## CsAg₂TlCl₄ (space group No. 10)
r2SCAN meta-GGA results
remark: without LO-TO splitting
highest zone-center phonon: 197 cm-1